{"formula": "protonation of adsorbed acac by H2O* to form Hacac* and OH* on Ru(10-15)", "case": "Hacac: acetylacetone (enol), acac: acetylacetonate", "xc": "optB88-vdW//rev-vdW-DF2", "remark": "not checked against measurements", "reaction energy (each species adsorbed separately) [eV]": -0.22}
{"formula": "the first intermediate in the aqueous cleavage of the B-O bond of B(OH)F-OSi(OH)3 (a cluster model of borosilicate glass) by water (helped by H3PO4)", "case": "3 further explicit waters, etchant at 1 mol/L, associative path; at this point: adduct", "xc": "ωB97M-V/SMD//B3LYP-D4", "B-O Wiberg bond order (bond to the leaving group)": 0.82, "intrinsic atomic orbital charge on the central B [e]": 0.97, "intrinsic atomic orbital charge on the leaving O [e]": -0.89}